DFT results

amorphous InGaZnO4 of low density (5.53 g/cm³), Zn atom (neighbours O at 1.96, 1.99, 2.02 and 2.04 Å; nearest metal In at 2.99 Å; 2.67 Å from the defect) at interstitial H (charge +1; as a hydroxyl; nearest metals Zn at 2.4 Å, Zn at 2.5 Å, Zn at 2.7 Å, In at 3.1 Å and Ga at 3.4 Å)
functional: r²SCAN
remark: not checked against measurements; a learned potential made the glass; includes a lasting rearrangement of the glass; without the cell's charged background, about 0.2 eV higher per unit of positive charge; with the core hole its sign may differ
Zn 1s XPS binding energy shift (initial-state approximation) referenced to the mean of all Zn sites in the defect-free film: 0.05 eV
Zn 1s BE shift (initial state only, same atom, defective minus pristine): -0.22 eV